FePd<sub>6</sub>In (No. 123)
functional: DFT-r2SCAN
net spin moment: 0.58 μB/atom

Cu<sub>2</sub>HgSiTeS<sub>3</sub> (No. 8)
functional: DFT-r2SCAN
net spin moment: 0.00 μB/atom

Sr2Ni9Sb (Cmmm)
functional: DFT-r2SCAN
remark: the magnetic order is undecided
net spin moment: 0.22 μB/atom

La<sub>8</sub>Ga<sub>7</sub>CrO<sub>24</sub> (No. 2)
functional: DFT-HSE06
net spin moment: 0.07 μB/atom

Ba<sub>4</sub>Mg (No. 139)
functional: DFT-r2SCAN
remark: the magnetic order is undecided
net spin moment: 0.01 μB/atom

Sr23Hf4RuO32 (Cmmm)
functional: DFT-r2SCAN
net spin moment: 0.00 μB/atom

CuMgO2 (C2/m)
functional: r2SCAN+rVV10
net spin moment: 0.00 μB/atom

La3MgAlS7 (P63)
functional: DFT-HSE06
net spin moment: 0.00 μB/atom

ZnGeO<sub>3</sub> (No. 15)
functional: DFT-r2SCAN
net spin moment: 0.00 μB/atom

Na3SbSe3 (P213)
functional: r2SCAN+rVV10
net spin moment: 0.00 μB/atom

Ba<sub>4</sub>CaMnSi<sub>8</sub>B<sub>4</sub>O<sub>28</sub> (No. 42)
functional: PBE0
remark: the magnetic order is undecided
net spin moment: 0.11 μB/atom

La<sub>3</sub>Cu<sub>11</sub> (No. 71)
functional: r2SCAN+rVV10
net spin moment: 0.00 μB/atom

Cu<sub>16</sub>Hg<sub>7</sub>ReSi<sub>8</sub>Te<sub>24</sub>S<sub>8</sub> (No. 8)
functional: DFT-r2SCAN
remark: the magnetic order is undecided
net spin moment: 0.00 μB/atom

RbZnPO<sub>4</sub> (No. 4)
functional: DFT-r2SCAN
net spin moment: 0.00 μB/atom

MgCdSi<sub>2</sub>As<sub>4</sub> (No. 82)
functional: HSEsol
net spin moment: 0.00 μB/atom

CuMn<sub>6</sub>(P<sub>3</sub>O<sub>10</sub>)(P<sub>2</sub>O<sub>7</sub>)<sub>2</sub> (No. 11)
functional: r2SCAN+U
net spin moment: 0.00 μB/atom

Ti<sub>3</sub>ZnN (No. 63)
functional: DFT-r2SCAN
net spin moment: 0.00 μB/atom

Ag2CdSiTeSe3 (Cm)
functional: DFT-HSE06
net spin moment: 0.00 μB/atom

Ca<sub>2</sub>GeO<sub>4</sub> (No. 227)
functional: DFT-HSE06
net spin moment: 0.00 μB/atom

tetragonal LaVO4 (I41/amd)
functional: DFT-r2SCAN
net spin moment: 0.00 μB/atom

AgCoPO<sub>4</sub> (No. 2)
functional: r2SCAN+U
net spin moment: 0.00 μB/atom

NaGdCu6O8 (Pm-3)
functional: r2SCAN+U
net spin moment: 0.00 μB/atom

LiTaO<sub>2</sub> (No. 194)
functional: r2SCAN+U
net spin moment: 0.00 μB/atom

ThTaN3 (Pnma)
functional: DFT-HSE06
net spin moment: 0.00 μB/atom